Calculated properties

LAK on r²SCAN geometries gives an O atom (bonded to 1 Ga and 2 Zn; to 1 In, 1 Ga and 2 Zn without the defect; 2.66 Å from the defect) at an O vacancy holding one H (charge -1; as H on metal; the missing O was bonded to 2 In and 2 Ga; nearest metals Ga at 1.8 Å, Ga at 2.3 Å, In at 2.5 Å, Zn at 3.4 Å and In at 3.5 Å) in amorphous phase of InGaZnO4 (270 K/ps quench) (remark: such values missed their lab check; a learned potential made the glass; the structure isn't a minimum in HSE06; it may ionize in a larger cell; metals trap two of the electrons, and in HSE06 such forms are almost never as stable as charge +1; includes a lasting rearrangement of the glass; the sign means little, as η is near 1) a quadrupole coupling C_Q of ¹⁷O of 5.09 MHz. r²SCAN+rVV10 on rev-vdW-DF2 geometries gives an ordered monolayer of the carboxylic acid C7H6O2 (R-COOH → RCOO* + ½ H2, R = phenyl) on clean Cu(111) (grafting density 4.55 molecules/nm², 2 per simulation cell) (remark: not checked against measurements) a reaction energy per molecule (from the uncoated surface and the gas, negative if favourable) of -1.25 eV and a work function of the uncoated surface of 4.96 eV.